First-principles data

## LaRh<sub>3</sub>B<sub>2</sub> (space group P6/mmm)
r²SCAN results
lattice constant a: 5.477 Å
lattice constant c: 3.151 Å
density: 9.520 g/cm³
mean distance to the nearest neighbour: 2.385 Å
mean distance from La to its 20 nearest neighbours: 3.159 Å
measured: a = 5.48, c = 3.137 Å (CeCo3B2 type)

## CdO (space group Fm-3m)
PBEsol results
lattice constant a: 4.707 Å
measured: a = 4.69 Å

## ordered Sn<sub>0.2</sub>Si<sub>0.8</sub>C (space group R3m), P<sub>Si</sub> (site 3 of 4), substitution level 1/16
PBEsol results
lattice constant a: 3.169 Å
lattice constant c: 39.04 Å
mean distance from the doped site to its 4 nearest neighbours: 1.848 Å
change in volume per atom: -0.637 %

## low quartz (silica)
PBEsol results
lattice constant a: 4.959 Å
lattice constant c: 5.453 Å
density: 2.578 g/cm³
mean distance to the nearest neighbour: 1.621 Å
shortest distance between two atoms: 1.621 Å
measured: a = 4.913, c = 5.405 Å (quartz, 298 K), density = 2.65 g/cm³ (β-quartz (low-temperature form, trigonal), 293 K)